Computed values

r²SCAN+rVV10 predicts that the reaction O-H* + Cu(dmap)2 → O-Cu(dmap)* + Hdmap (Cu(dmap)2 = bis(1-dimethylamino-2-propoxo)copper) at a full inhibitor layer of (dimethylamino)trimethylsilane (bound by SiMe3(NMe2) + H* → SiC3H9* + C2H7N; 2.8 per nm²), less one molecule per cell, on a-SiO2 with an OH site density of 4.1 sites/nm² (1.45 nm² of surface per supercell) (remark: an unconfirmed saddle; one patch of a glass that a learned potential made; the slab has a lower form) has a d(H–O)_TS, shortest of 4 reacting pairs of 1.00 Å, a longest of the 4 reacting H–O distances at the transition state of 1.73 Å, a shorter reacting Cu–O bond distance at the saddle point of 2.07 Å, a larger reactive Cu-O separation at the transition state of 2.10 Å and a reacting Cu–N bond distance at the saddle point of 2.09 Å.
r²SCAN+rVV10 gives the reaction Ru(EtCp)2 → C14H17Ru* + H* (by C-H scission; Ru(EtCp)2 = bis(ethylcyclopentadienyl)ruthenium) at a full inhibitor layer of butylphosphonic acid (bound by BuPO3H2 + OH* → PC4H10O3* + H2O; 3.8 per nm²) on disordered RuO2 on Ru(0001) with an OH density of 3.8 nm⁻² (ruthenium native-oxide model) (1.57 nm² of surface per supercell) (remark: one patch of a glass that a learned potential made) a reacting H–O bond distance at the saddle point of 1.34 Å, a reacting C–H bond distance at the saddle point of 2.06 Å and a reacting C–Ru bond distance at the saddle point of 2.05 Å.
r²SCAN+rVV10 gives the reaction [C8H17O3P]H* + MoO2Cl2 → [C8H17O3P]MoOCl2(OH)* at a full inhibitor layer of octylphosphonic acid (bound by OctPO3H2 → PC8H18O3* + ½ H2; 5.0 per nm²) on clean TiN (100) facet (1.78 nm² of surface per supercell) a shorter reacting H–O bond distance at the saddle point of 1.11 Å, a larger reactive H-O separation at the transition state of 1.39 Å and a reacting Mo–O bond distance at the saddle point of 2.17 Å.
r²SCAN+rVV10 gives the reaction [C6H5N]H* + MoO2(acac)2 → [C6H5N]MoO2(acac)* + Hacac (MoO2(acac)2 = bis(acetylacetonato)dioxomolybdenum) at a full inhibitor layer of aniline (bound by aniline + OH* → C6H6N* + H2O; 4.5 per nm²), less one molecule per cell, on amorphous Al2O3 with 7.2 OH per nm² (1.11 nm² cell) (remark: one patch of a glass that a learned potential made; the slab has a lower form) a reacting H–O bond distance at the saddle point of 1.14 Å, a reacting Mo–N bond distance at the saddle point of 2.08 Å, a reacting N–H bond distance at the saddle point of 1.42 Å, a shorter reacting Mo–O bond distance at the saddle point of 2.15 Å and a larger reactive Mo-O separation at the transition state of 3.43 Å.
r²SCAN+rVV10 gives the reaction O-H* + HfCp(OMe)3 → O-Hf(C5H5)(OMe)2* + MeOH (HfCp(OMe)3 = (cyclopentadienyl)trimethoxohafnium) at a full inhibitor layer of acetic acid (bound by AcOH + OH* → C2H3O2* + H2O; 6.7 per nm²), less one molecule per cell, on a-HfO2 with an OH site density of 6.7 sites/nm² (1.19 nm² of surface per supercell) (remark: a spectator ligand has slipped on or left its metal; an unconfirmed saddle; one patch of a glass that a learned potential made; other bonds change too) a shorter reacting H–O bond distance at the saddle point of 1.15 Å, a larger reactive H-O separation at the transition state of 1.27 Å, a shorter reacting Hf–O bond distance at the saddle point of 2.13 Å and a larger reactive Hf-O separation at the transition state of 2.64 Å.